Compound  Case  Functional  Remark  O-O bond length [Å]  Highest harmonic wavenumber of the defect's atoms, with the host held [cm-1]  Mean Bader charge of that O [e]
interstitial O2 molecule in 3:2:1 amorphous In-Ga-Zn oxide (ratio In:Ga:Zn)  charge -2, as a peroxide ion, with O bonded to Ga at 1.93 Å, In at 2.39 Å, and O bonded to Ga at 2.04 Å, In at 2.33 Å, In at 2.59 Å  r2SCAN  a learned potential made the glass  1.475  889  -0.72
O_i in a-InGaZnO4 (quench rate 270 K/ps)  charge 0, as a peroxide ion, with O bonded to Ga at 1.84 Å, Zn at 2.01 Å, and O bonded to In at 2.13 Å  r2SCAN  a learned potential made the glass  1.513  834  -0.71
an interstitial O2 molecule in amorphous In-Ga-Zn oxide (In:Ga:Zn = 1:3:6)  charge -2, as a peroxide ion, with O bonded to Ga at 1.90 Å, In at 2.31 Å, and O bonded to Zn at 1.97 Å, In at 2.44 Å  r2SCAN  a learned potential made the glass  1.501  825  -0.71
peroxy linkage formed by self-trapped holes (charge state +2) in an amorphous oxide of In and Zn in the atomic ratio 2:1  charge +2, as a peroxide ion, with O bonded to In at 2.21 Å, In at 2.33 Å, Zn at 2.47 Å, and O bonded to Zn at 1.98 Å, Zn at 2.09 Å, In at 2.31 Å  r2SCAN  a learned potential made the glass  1.498  850  -0.71
interstitial O in amorphous In-Zn oxide (In:Zn = 5:1)  charge 0, as a peroxide ion, with O bonded to Zn at 1.95 Å, In at 2.36 Å, and O bonded to Zn at 2.12 Å, In at 2.15 Å  r2SCAN  a learned potential made the glass  1.498  835  -0.71
peroxide O-O bond arising from self-trapping of holes (net charge +2) in the amorphous Ga2O3 network  charge +2, as a peroxide ion, with O bonded to Ga at 1.86 Å, Ga at 2.01 Å, and O bonded to Ga at 1.85 Å, Ga at 2.27 Å  r2SCAN  a learned potential made the glass  1.482  904  -0.71
an interstitial O2 molecule in amorphous In-Ga-Zn oxide (In:Ga:Zn = 2:3:1)  charge -2, as a peroxide ion, with O bonded to Ga at 1.96 Å, In at 2.22 Å, and O bonded to Ga at 1.98 Å, Ga at 2.03 Å  r2SCAN  a learned potential made the glass  1.471  886  -0.71
an interstitial O2 molecule in amorphous In-Ga-Zn oxide (In:Ga:Zn = 1:3:2)  charge 0, as a triplet O2 molecule, with O bonded to no metal, and O bonded to no metal  r2SCAN  a learned potential made the glass  1.207  1561  -0.05
interstitial O2 molecule in 2:1:1 amorphous In-Ga-Zn oxide (ratio In:Ga:Zn)  charge -2, as a peroxide ion, with O bonded to In at 2.27 Å, In at 2.32 Å, and O bonded to In at 2.14 Å  r2SCAN  a learned potential made the glass  1.497  828  -0.71
interstitial O2 molecule in 1:1:4 amorphous In-Ga-Zn oxide (ratio In:Ga:Zn)  charge -2, as a peroxide ion, with O bonded to Zn at 1.99 Å, Zn at 2.12 Å, Zn at 2.13 Å, and O bonded to Ga at 1.98 Å, Zn at 2.43 Å, Zn at 2.43 Å  r2SCAN  a learned potential made the glass  1.498  844  -0.73
interstitial O2 molecule in 1:2:1 amorphous In-Ga-Zn oxide (ratio In:Ga:Zn)  charge q = 0, triplet-state O2, no bonds from either O to metal cations  r2SCAN  a learned potential made the glass  1.206  1580  -0.03